Calculations on CaY3CuAu3Si4 in P63/mmc with PBEsol yield a formation energy of -0.80 eV per atom.
With r2SCAN+U, we obtain for zircon ScVO4 a formation energy of -3.07 eV per atom.
With r2SCAN, we obtain for ErScAl in I4/mmm a formation energy of -0.30 eV per atom.
With r2SCAN, we obtain for Pr4Y3Ni3 in P63mc a formation energy of -0.16 eV per atom.
Calculations on W13InAs2 in P4/mmm with r2SCAN yield a formation energy of 0.03 eV per atom.
With r2SCAN, we obtain for Ta2Se in P4/nmm a formation energy of -0.53 eV per atom.
Measurements on InS (Pnnm) find a formation enthalpy of -133.9 kJ/mol (298 K). Calculations on InS in C2/m with rev-vdW-DF2 yield a formation energy of -0.51 eV per atom.
With r2SCAN+rVV10, we obtain for Mg3Ag2Si2 in I-42d a formation energy of -0.01 eV per atom.
Calculations on KNi2AlO6 in R-3 with r2SCAN+U yield a formation energy of -1.68 eV per atom.
Calculations on RbKBeSiSe4 in F222 with r2SCAN+rVV10 yield a formation energy of -1.09 eV per atom.
Calculations on Mo3Ge2Si4 in P4/nmm with r2SCAN yield a formation energy of -0.34 eV per atom.
Calculations on Sn7GeO16 in Immm with r2SCAN yield a formation energy of -1.84 eV per atom.
With r2SCAN, we obtain for La2OTe2 in Pnma a formation energy of -2.53 eV per atom.
With r2SCAN, we obtain for TiRuIrAl in F-43m a formation energy of -1.09 eV per atom.
With HSE06, we obtain for YInS2 in R-3m a formation energy of -1.56 eV per atom.
Calculations on PbAl2O4 in Amm2 with r2SCAN yield a formation energy of -2.66 eV per atom.
With HSE06, we obtain for MgCoMnGeO6 in R3 a formation energy of -1.92 eV per atom.
With r2SCAN+rVV10, we obtain for Ba4Sc7HfZr4AsS23 in P1 a formation energy of -2.11 eV per atom.
Calculations on Hf3Zr2TiC4N2 in Pmma with PBEsol yield a formation energy of -1.28 eV per atom.
Measurements on MoO3 (Pnma) find a formation enthalpy of -180.3 kcal/mol (orthorhombic MoO3 type, 298 K). With r2SCAN, we obtain for molybdite (MoO3) a formation energy of -2.04 eV per atom.
Calculations on Rb2ZnSe2 in Ibam with r2SCAN+rVV10 yield a formation energy of -1.22 eV per atom.
With r2SCAN, we obtain for La3Pd12ThS16 in Fm-3 a formation energy of -1.13 eV per atom.
With r2SCAN+rVV10, we obtain for Hg4Cd30Te in P1 a formation energy of -0.01 eV per atom.
With r2SCAN, we obtain for Al4O3(AsO4)2 in P-1 a formation energy of -2.47 eV per atom.